DFT (LDA) gives CrAu2Pd in P4/mmm a DOS within ~0.4 eV of EF of 0.660 states/eV per atom, a spin polarization near the Fermi level of 80.39 % and a largest on-site spin moment of 3.681 μB. BEEF-vdW predicts that V10CoNi in C2/m has a DOS within ~0.4 eV of EF of 1.279 states/eV per atom. hybrid DFT (HSE06) gives Nb4VCrC2N4 in Cm (+3% biaxial strain in the (100) plane) a DOS within ~0.4 eV of EF of 0.256 states/eV per atom, a strain energy of 39.71 meV per atom and a mean in-plane stress σ∥ (positive = tensile) of 20.39 GPa. DFT (r2SCAN) gives Pt4Ag in C2/m a DOS within ~0.4 eV of EF of 1.137 states/eV per atom. DFT (PBEsol) predicts that Ir6Zn3Zr2Al in Immm has a DOS within ~0.4 eV of EF of 0.238 states/eV per atom, a Voigt–Reuss–Hill shear modulus of 91.18 GPa, a polycrystalline Young's modulus (Hill) of 241.7 GPa, an ω_max(Γ) of the simulation cell of 356.7 cm-1, a mixing energy relative to Ir2ZnAl and Ir2ZnZr in the Fm-3m structure of -13.80 meV per atom and a Voigt-Reuss-Hill Poisson ratio ν_VRH of 0.326. r²SCAN+rVV10 gives WSn3S3Se5 in P3m1 a DOS within ~0.4 eV of EF of 0.199 states/eV per atom. HSEsol+SOC predicts that Ba4CuAu in P2/m has a DOS within ~0.4 eV of EF of 0.819 states/eV per atom. DFT (r2SCAN) gives ZrNbN2 in C2/m a DOS within ~0.4 eV of EF of 0.431 states/eV per atom. rMS-RPBEl gives Mg4Cu4As3P in I4mm a DOS within ~0.4 eV of EF of 0.062 states/eV per atom and a mixing energy relative to MgCuAs and MgCuP in the P4/nmm structure of 4.289 meV per atom. DFT (r2SCAN) gives In4Ni4Bi3Sb in P-43m a DOS within ~0.4 eV of EF of 0.433 states/eV per atom, an ω_max(Γ) of the simulation cell of 167.4 cm-1 and a mixing energy relative to InNiSb and InNiBi in the F-43m structure of 0.378 meV per atom. r²SCAN+SOC predicts that CrC in Fm-3m has a DOS within ~0.4 eV of EF of 0.549 states/eV per atom, a largest on-site spin moment of 2.162 μB and a maximum on-site orbital magnetic moment (absolute value) of 0.022 μB. DFT (r2SCAN) predicts that Mn2Pb in P63/mmc has a DOS within ~0.4 eV of EF of 0.738 states/eV per atom, a spin polarization near the Fermi level of -60.50 % and a largest on-site spin moment of 4.034 μB. MS-B86bl gives Mg6Zr2NbPb3 in C2/m a DOS within ~0.4 eV of EF of 0.537 states/eV per atom. hybrid DFT (HSE06) predicts that Au in Fm-3m has a DOS within ~0.4 eV of EF of 0.234 states/eV per atom. HISS gives IrRhPt4Al6 in I4/mmm a DOS within ~0.4 eV of EF of 0.226 states/eV per atom. DFT (LDA) predicts that MgTi2O4 in Fd-3m (+1% uniaxial deformation along [001]) has a DOS within ~0.4 eV of EF of 0.584 states/eV per atom. HSEsol+SOC predicts that La6As3PSe2 in C2 has a DOS within ~0.4 eV of EF of 0.271 states/eV per atom and a mixing energy relative to La3As2Se and La3P2Se in the Immm structure of 1.007 meV per atom. vdW-DF3-opt2 predicts that ZrTa2Rh9 in P-3m1 (-2% uniaxial deformation along [11-20]) has a DOS within ~0.4 eV of EF of 0.690 states/eV per atom. hybrid DFT (HSE06) gives Lu3RhNi2 in P4/mmm (remark: doubtful: a missing or small moment may come from starting with too little spin, or none) a DOS within ~0.4 eV of EF of 0.460 states/eV per atom. HISS gives Co2Al2GaSi in Imma (remark: doubtful: the run may have ended in a false, metastable or unconverged electronic or spin state) a DOS within ~0.4 eV of EF of 0.173 states/eV per atom, a spin polarization near the Fermi level of 4.86 % and a largest on-site spin moment of 0.035 μB. optB88-vdW predicts that In4NP2As in Pmm2 has a DOS within ~0.4 eV of EF of 0.048 states/eV per atom. DFT (r2SCAN) predicts that rock-salt HfC in Fm-3m has a DOS within ~0.4 eV of EF of 0.123 states/eV per atom. AM05 gives VB2 (vanadium diboride) in P63/mmc a DOS within ~0.4 eV of EF of 0.225 states/eV per atom. BEEF-vdW predicts that BaCaSr2Au8 in C2/m has a DOS within ~0.4 eV of EF of 0.352 states/eV per atom. hybrid DFT (HSE06) gives PbWS4 in P1 a DOS within ~0.4 eV of EF of 0.334 states/eV per atom. optB88-vdW gives CaCo2SiP in Fmm2 a DOS within ~0.4 eV of EF of 0.686 states/eV per atom. HSE12+SOC gives SrMgAuSiGe in C2221 a DOS within ~0.4 eV of EF of 0.190 states/eV per atom and a mixing energy relative to SrMgAuSi2 and SrMgAuGe2 in the I-4m2 structure of -0.909 meV per atom. hybrid DFT (HSE06) gives Cr2B in I4/mcm a DOS within ~0.4 eV of EF of 0.436 states/eV per atom. DFT (r2SCAN) predicts that Sr2CaNi3Si6 in C2/m has a DOS within ~0.4 eV of EF of 0.330 states/eV per atom, an ω_max(Γ) of the simulation cell of 363.7 cm-1 and a mixing energy relative to SrNiSi2 and CaNiSi2 in the R-3m structure of 4.895 meV per atom. DFT (LDA) gives Hf4NbMo in Cmmm a DOS within ~0.4 eV of EF of 1.171 states/eV per atom. WC gives TiVGe in P4/nmm a DOS within ~0.4 eV of EF of 0.597 states/eV per atom. DFT (r2SCAN) predicts that Rh3Pt3Au2Zn4 in I4/mmm (-0.8% uniaxial strain along [001]) has a DOS within ~0.4 eV of EF of 0.632 states/eV per atom, a strain energy of 0.210 meV per atom and a σ_uniaxial (tensile > 0) of -0.432 GPa.